Simulation summary

| crystal | system | theory | remark | thermochemical threshold energy at 0 K [eV] |
|---|---|---|---|---|
| gas-phase dissociative electron attachment e⁻ + nBuSH → CH3CH2CH2CHSH + H⁻ | parent molecule: 1-butanethiol | CCSD(T)//ωB97X-D3(BJ) | not checked against measurements | 3.25 |
| gas-phase ion-pair dissociation e⁻ + BCl3(OH2) → BCl2(OH2)⁺ + Cl⁻ + e⁻ | - | ωB97M-V//ωB97X-D3(BJ) | not checked against measurements | 7.03 |
| the gas-phase dissociative ionization e⁻ + InHF → InF⁺ + H + 2 e⁻ | - | ωB97M-V//ωB97X-D3(BJ) | not checked against measurements | 10.72 |
| gas-phase dissociative ionization e⁻ + Mo(iPrCp)H → Mo(iPrCp)⁺ (rearranged) + H + 2 e⁻ | - | ωB97M-V//ωB97X-D3(BJ) | not checked against measurements; a ground state's spin is unsure | 8.63 |